Calculated properties

1. Ru(0001), with a quarter layer of O in hcp hollows (2×2), surface Ru atom (bonded to H, O and 9 Ru; 1.1 Å below the adsorbate-free surface's top heavy atom) beside the adsorbed product of the step RuCp2 → C10H9Ru* + H* (RuCp2 dissociates at a C-H bond of a ring), coverage 0.99 per nm²: RPBE ΔSCF on r²SCAN+rVV10 geometries (remark: its lab check passed, but had no case like this; the product may have lower forms) core-level Ru 3d5/2 binding energy (from the Fermi level, calibrated to one measured line) 279.97 eV, core-level Ru 3d5/2 binding-energy shift (relative to the substrate's own line) -0.02 eV
2. bare RuAl(110), surface Ru atom (bonded to 6 Al and 4 Ru, and to C of the adsorbate; 0.1 Å above the adsorbate-free surface's top heavy atom; one of 2 alike) beside reacted HfCp(NMe2)3 (split into C11H22HfN3 (on Al and Ru) and H (on Ru)), coverage 1.00 per nm²: RPBE ΔSCF on r²SCAN+rVV10 geometries (remark: its lab check passed, but had no case like this; its calibration, in a metal, may not carry over; other products may be lower) core-level Ru 3d5/2 binding energy (from the Fermi level, calibrated to one measured line) 278.63 eV